Simulation summary

| Crystal | System | Method | Remark | Lattice thermal conductivity at 300 K (1e17 defects/cm³) [W/(m K)] | Lattice thermal conductivity at 300 K (1e18 defects/cm³) [W/(m K)] | Lattice thermal conductivity at 300 K (1e19 defects/cm³) [W/(m K)] | Lattice thermal conductivity at 300 K (1e20 defects/cm³) [W/(m K)] |
|---|---|---|---|---|---|---|---|
| zinc-blende SiC | point defect H$_{C}$, q = +1, H displaced from the lattice site on relaxation, similar to a vacancy–interstitial complex, without phonon–carrier scattering | HSE06 (partly with r²SCAN force constants) + T-matrix and Boltzmann transport | the same calculation in r2SCAN missed its lab check on dopants that give free carriers; the defect's scattering is probably a little low; may not be converged in the phonon mesh; from a small supercell, whose images affect the defect strongly | 538 | 513 | 389 | 185 |